DFT results

| crystal | symmetry | system | method | remark | gallium-69 hyperfine parameter along the principal axis of weakest coupling [MHz] | ⁶⁹Ga A-tensor eigenvalue of intermediate magnitude [MHz] | largest-magnitude principal value of the ⁶⁹Ga hyperfine tensor [MHz] |
|---|---|---|---|---|---|---|---|
| wurtzite GaN | P63mc | Ru on Ga's site, charge -1, spin 2, about Cs symmetry, nucleus: Ga with 4 N at 1.90 to 1.96 Å, 3.24 Å from the atom with the most spin, mean of 2 alike | HSE06 | the ground state is unsure; the isotropic part lacks core polarization | 2.37 | 3.61 | 4.43 |